Na4SiCN4 [C2/m] was studied in HSE12s, where its mixing energy relative to Na2CN2 and Na2SiN2 in the C2/m structure equals 23.14 meV per atom.
Within PBEsol, Mn5Fe [Cmmm] (remark: doubtful) is found to have a net magnetization of 0.05 μB/atom.
the Rh3Co4 (11-20) surface [R3m] (6.5 Å slab) was studied in vdW-DF-C09 (remark: doubtful: it includes the strain energy of another functional's geometry), where its surface energy σ equals 3.07 J m⁻².
The (11-20) surface of CsNaHgF6 [P312] (8.9 Å film) was studied in HSE06 (remark: doubtful: this k-mesh is coarse for a metal), where its conduction band minimum below the vacuum level equals 7.80 eV.
Within HSE06, the Sn3As2S6 (10-11) surface [P-3] (8.8 Å slab) is found to have an E_vac − E_VBM of 5.10 eV.
the Ta4W2Mo3 (10-10) surface [P-3m1] (3.9 Å slab) was studied in HSE06, where its theoretical VBM–CBM gap equals 0.00 eV.
Within PBEsol+SOC, N substituting for C (next to 3 Hf and 1 Ta) in HfTaSi2C4 [P3m1] (25% N) is found to have a density of states N(E) averaged over approximately E_F ± 0.4 eV of 0.260 states/eV per atom.
YHf2Zr3N6 [P-1] was studied in r2SCAN, where its density of states N(E) averaged over approximately E_F ± 0.4 eV equals 0.294 states/eV per atom.
Within HSE06, a neutral missing Ni atom (site 1 of 3) in PtNi5Al6 [Pmmm] (calculated in a cell of 24 atoms) is found to have a density of states N(E) averaged over approximately E_F ± 0.4 eV of 0.299 states/eV per atom.
Within PBEsol, CaCo4In6 [I-42m] is found to have a net magnetization of 0.28 μB/atom.
A neutral Pt interstitial in HfTa2Pt2S10 [P-1] (30-atom cell) was studied in BEEF-vdW, where its density of states N(E) averaged over approximately E_F ± 0.4 eV equals 0.313 states/eV per atom.
NaInSeTe [Cc] was studied in r2SCAN, where its theoretical max. energy gap near E_F equals 1.819 eV and its theoretical highest occupied to lowest unoccupied eigenvalue gap equals 1.819 eV.
Within MACE-MPA-0 (machine-learned potential), Mo substituting for W in WTi2SiC4 [P3m1] (1 in 4) is found to have a ΔE_sub of -0.08 eV.
Cs4LiNi5S8 [Cm] (far pair) was studied in r2SCAN, where its largest local spin magnetic moment μ_spin equals 0.290 μ_B and its defect pairing energy (negative when pairing is favourable) equals -0.036 eV.
the V3Rh2Pt (110) surface [P4/mmm] (3.8 Å slab) was studied in PBEsol, where its density of states N(E) averaged over approximately E_F ± 0.2 eV equals 1.367 states/eV per atom.
the SrCu2As2 (100) surface [P4/nmm] (6.4 Å slab) was studied in optPBE-vdW, where its density of states N(E) averaged over approximately E_F ± 0.2 eV equals 0.457 states/eV per atom.
Within PBEsol, a neutral Sb interstitial in In7AlAs3Sb5 [P3m1] (48-atom cell) (remark: doubtful) is found to have a M_tot per cell of 0.375 μ_B and a largest local spin magnetic moment μ_spin of 0.065 μ_B.
Within BEEF-vdW, Mg2PdAu3Zn10 [Cm] (remark: doubtful: it includes the strain energy of another functional's geometry) is found to have a ΔE_f of -0.19 eV atom⁻¹.
Within rVV10, a two-dimensional (2D) nanosheet of SiBiTe3 [R-3] (1-layer) is found to have a conduction band minimum below the vacuum level of 4.15 eV.
BaTeSe [Imm2] was studied in HSEsol, where its density of states N(E) averaged over approximately E_F ± 0.4 eV equals 0.142 states/eV per atom.
the In3Al2N4As (11-20) surface [R3m] (3.5 Å slab) was studied in r2SCAN, where its mean nearest-neighbor separation equals 1.952 Å, its height difference between the highest and lowest nuclei in the film equals 3.118 Å and its shortest interatomic distance d_min equals 1.784 Å.
Within rVV10, Sc substituting for Hf in ordered Hf0.5Ti0.5Se2 [P-3m1] (1 in every 6 substituted) is found to have a density of states N(E) averaged over approximately E_F ± 0.4 eV of 0.339 states/eV per atom.
the Zn2SnSiAs4 (100) surface [I-42m] (11.4 Å slab) was studied in HISS, where its theoretical VBM–CBM gap equals 1.19 eV.
Cd substituting for In (site 2 of 6) in In6Se5S [P3m1] (1 in every 18 substituted) was studied in LDA, where its theoretical highest occupied to lowest unoccupied eigenvalue gap equals 0.000 eV.
Within HSE06, Sc substituting for Al (3-fold site) in Ga2Al2N3P [R3m] (1 in every 8 substituted) is found to have a density of states N(E) averaged over approximately E_F ± 0.4 eV of 0.043 states/eV per atom.
Within PET-OMat-S (machine-learned potential), NbMoCr3C2 [Cm] is found to have a polycrystalline shear modulus in the Voigt-Reuss-Hill approximation of 112.0 GPa, a VRH Young's modulus of 296.9 GPa, a highest Γ-point phonon frequency of the simulation cell of 587.2 cm⁻¹, a mixing energy relative to Mo2Cr3C2 and Nb2Cr3C2 in the C2/m structure of 8.324 meV per atom, a Poisson's ratio ν_H in the Hill approximation of 0.325 and a longitudinal sound velocity v_l (polycrystalline) of 7.320 km/s.
Within r2SCAN, the SrCu3Ge2 (110) surface [C2/m] (3.9 Å slab) is found to have a WF of 3.37 eV.
S substituting for Se (site 1 of 2) in Pd3NiSe6 [R3] (1 in 24) was studied in LDA (remark: doubtful: it includes the strain energy of another functional's geometry), where its ΔE_sub equals -0.12 eV.
Within r2SCAN, the (11-20) surface of pilsenite (Bi4Te3) [R-3m] (6.7 Å film) (remark: doubtful: it includes the strain energy of another functional's geometry) is found to have a surface energy σ of 0.44 J m⁻².
Within PBEsol, In substituting for Zn in LaAuZnAs2 [P3m1] (1 in every 9 substituted) is found to have a ΔE_sub of 0.56 eV.
A sheet of TeAsCl [P63mc] (1 layer) was studied in r2SCAN+D3(BJ), where its energy of cleavage equals 0.39 J m⁻².
Within LDA, a neutral missing Ca atom in CaMgLaAg [P4mm] (calculated in a cell of 32 atoms) is found to have a density of states N(E) averaged over approximately E_F ± 0.4 eV of 0.843 states/eV per atom.